DFT results

r2SCAN meta-GGA gives the 14 Ga atoms in amorphous multicomponent oxide with In, Ga and Zn cations in a mole ratio of 3:1:1 (no defects, quench #5) (remark: such values missed their lab check; a learned potential made the glass) an all-site mean magnitude of C_Q (eQV_zz/h) for ⁷¹Ga of 16.3 MHz, a mean absolute ⁷¹Ga quadrupolar coupling constant C_Q over the 9 sites coordinated by 4 O atoms of 18.8 MHz and a mean absolute ⁷¹Ga quadrupolar coupling constant C_Q over the 4 sites coordinated by 5 O atoms of 12.8 MHz.